First-principles data

PBEsol+DMFT gives Sr2IrRuFe2Si4 (C222, no. 21) a largest long-lived d-shell local moment in the paramagnetic state of 0.510 Bohr magnetons, a maximum instantaneous local moment of a d shell of 1.766 Bohr magnetons and a quasiparticle mass renormalisation of 1.427.